Simulation summary

formula & space group & case & experimental value & theory & remark & result \\
\hline
Pb2Sn2S2TeSe & Pm & 1 + 1 superlattice & - & PET-MAD-S 1.6 (machine-learned potential) & - & formation energy -0.50 eV atom⁻¹ \\
tetragonal CsSnClIBr & P4/mmm, no. 123 & 2/2 SL & - & MS2 & doubtful: it includes the strain energy of another functional's geometry & formation energy -1.30 eV atom⁻¹ \\
NaTaO3 & Amm2 & - & NaTaO3 (orthorhombic, Pnma): band gap = 4.1 eV (direct) & HSE06@PBE & - & calculated band gap Eg 4.15 eV \\
monoclinic Ga₃AlN₂P₂ & Cm, no. 8 & - & - & MACE-MPA-0 (machine-learned potential) & - & Hill shear modulus 41.15 GPa; VRH Young's modulus 106.5 GPa; VRH Poisson's ratio 0.295; empirically predicted hardness HV 6.213 GPa; polycrystalline longitudinal sound velocity 5.728 km s⁻¹; aggregate shear-wave velocity VS 3.090 km s⁻¹ \\